DFT results

With DFT (PBEsol), we obtain for the band of the twist of GeH2 bonded to two Si (mixed with the wag of GeH2 bonded to two Si; one mode per cell) at the reacting site before the step Cl* + H* → HCl(g) (with both atoms from the first of two neighbouring top atoms that aren't dimerised (SiH-Cl and GeH-H); each site atom also has an outer H) on otherwise H-passivated Si(001)-(2×1) surface (A_cell = 2.4 nm²) a harmonic vibrational frequency of 556 cm-1.